Simulation summary

We ran hybrid DFT (HSE06) on Fe$_\text{Au}$ (4-fold site) in Au$_3$Ni$_3$Te$_8$ (space group R-3m) (substituted fraction x = 1/6) (remark: doubtful) and found that its net spin magnetic moment per cell is 3.049 μ_B and its largest local magnetic moment (spin contribution) is 3.395 μ_B.
When V$_\text{Li}^{×}$ in LiF (space group I4/mmm) (in-plane strain: -1.6% biaxial, plane: (001), cell size: 32 atoms, μ_F at the F-rich limit) is calculated with DFT (PBEsol), the energy of formation is 0.85 eV.
We ran DFT (r2SCAN) on Ga$_2$In$_6$N$_5$As$_3$ (space group P3m1) and found that its DOS near E$_F$ (about ±0.4 eV) is 0.096 states/eV per atom.
We ran BLYP+D3 on Sn$_\text{Sb}$ (site 1 of 3) in GaIn$_5$P$_3$Sb$_3$ (space group P3m1) (substituted fraction x = 1/9) (remark: doubtful: it includes the strain energy of another functional's geometry) and found that its substitution energy is 0.65 eV.
We ran r²SCAN+D3(BJ)-ATM on NbCaO$_3$ (11-20) (space group R3c) (film thickness 11.1 Å) and found that its workfunction is 3.06 eV.
We ran N12 on Hf$_3$Ca$_2$O$_8$ (110) (space group C2/m) (film thickness 5.5 Å) and found that its electron affinity is 2.17 eV.
We ran PET-MAD-S 1.6 (machine-learned potential) on Cd$_\text{Hg}^{×}$ (site 2 of 2) in Hg$_3$Cd$_2$Te$_5$ (space group Cm) (30-atom cell, μ$_i$ = μ$_i$(pure element)) and found that its energy of formation is -0.74 eV.
When a (100) surface slab of Sn$_3$PdBa (approx. thickness 10 Å, Ni instead of the outermost Pd) is calculated with HISS+SOC, the workfunction is 3.86 eV.